Simulation summary

| Crystal | Symmetry | Case | Method | Calculated band gap [eV] |
|---|---|---|---|---|
| GaAlTeS | P3m1 | -1.6% biaxial strain in the (0001) plane | DD-r2SCANH | 1.5 |